First-principles data

Calculations on NaMoO3F (P21/m) with DFT-r2SCAN yield a shear modulus of 26 GPa and a Young modulus of 67 GPa.
With DFT-r2SCAN, we obtain for the (0001) surface of Hf2HgSnB3 (P-3m1) an E_vac − EF of 4.23 eV.
Calculations on AsCa₃CsSi (P-42₁m) with DFT-r2SCAN yield a mass density of 2.92 g/cm³, an energy above the lowest-energy combination of other phases of 60 meV/atom and a cohesive energy Ec of 3.16 eV per atom.
Calculations on LiV7O16 (Pm) with DFT-r2SCAN yield a mass density of 3.80 g/cm³, an energy above the lowest-energy combination of other phases of 38 meV/atom, a cohesive energy Ec of 5.87 eV per atom and a total DOS at the Fermi energy of 0.16 per eV per atom.
With HSE06 with spin-orbit coupling, we obtain for BaPb₂S₃ (Immm) a ΔEg (smallest vertical gap minus band gap, HSE06 with SOC) of 0.00 eV and a HSE06 band gap reduction due to spin-orbit coupling of 0.69 eV.
Calculations on Ca4SnS5 (C2/m) with DD-r²SCANH with spin-orbit coupling yield a calculated energy gap of 3.10 eV.
Calculations on Bi₂Se₄Sr (R-3m) with vdW-DF-cx yield a mass density of 6.74 g/cm³ and an energy above the lowest-energy combination of other phases of 34 meV/atom.
With DFT-HSE06, we obtain for BeHfN2 (P3m1) a Nv*K* for holes (HSE06) of 1.1, a smallest eigenvalue of the HSE06 hole effective mass tensor of 0.44 m0, a maximum effective mass of holes over all directions with the HSE06 hybrid functional of 1.35 m0, a minimum vertical separation between the two highest valence bands near the VBM (HSE06) of 0.08 eV, an assured hole complexity factor calculated with the HSE06 hybrid functional of 1.1 and an assured hole DOS mass mdh calculated with the HSE06 hybrid functional of 0.60 m0.
With DFT-HSE06, we obtain for AlBiS₅Sr₂ (Pnma) a calculated direct gap Eg^dir of 3.49 eV and a calculated band gap with SOC of 2.77 eV.
With DFT-r2SCAN, we obtain for the (10-14) surface of LiSbTe2 (R-3m) a γ_surf of 0.20 J/m².
Calculations on CsPSn(10-11) (P6₃mc) with DFT-r2SCAN (remark: may be polar) yield a γ_surf of 0.39 J/m².
With DFT-r2SCAN, we obtain for the (211) surface of Ba4Zn3Al4Si16 (P-43n) (remark: perhaps lowered by a distortion) a γ_surf of 0.86 J/m².
With DFT-r2SCAN, we obtain for LiS₂Sb (Pnma) a net spin moment of 0.00 μB/atom.
Calculations on CaB5C2N2H3 (Cmc21) with DFT-r2SCAN yield a net spin moment of 0.00 μB/atom.
Calculations on InNNdSb (P6₃mc) with DFT-HSE06 yield a heat of formation of -0.68 eV per atom.
Calculations on Cd₈GdHg₂₂LiS₃₂ (P1) with r²SCAN+rVV10 (remark: the magnetic order is undecided) yield a largest atomic magnetic moment of 6.97 μB, a volume magnetization μ0M of 0.05 T and a ferromagnetic stabilization energy relative to the lowest competing magnetic order of 0.0 meV per magnetic atom.
Calculations on S₂SeTa₅(001) (P4/nmm) with r²SCAN+D4 yield an E_vac − EF of 3.65 eV.
With DFT-r2SCAN, we obtain for YZr₂(20-21) (P6/mmm) an E_vac − EF of 2.96 eV.
Calculations on Al₇Ge₆Si₃Te₈ (R3m) with optB86b-vdW yield a mean atomic volume of 27.9 Å^3/atom.
Calculations on Ni₆TaTe₂(001) (I4mm) (spin polarisation off) with DFT-r2SCAN yield a γ_surf of 0.36 J/m².
With DFT-r2SCAN, we obtain for Au₁₄GaMg (P4/mmm) a net spin moment of 0.00 μB/atom.
With the study of doping limits (r²SCAN+rVV10, against HSE06's band edges), we obtain for ordered Mg₀.₈Cd₀.₂S (P6₃/mmc) an E_pin(p-type) − E_VBM of -0.08 eV and an n-type doping limit below the CBM of 1.26 eV.
With r²SCAN+rVV10, we obtain for YInS2 (C2) a shear modulus of 21 GPa and a Young modulus of 53 GPa.
Calculations on PbBiMn2AlO8 (Cm) with r²SCAN+rVV10 yield a net spin moment of 0.00 μB/atom.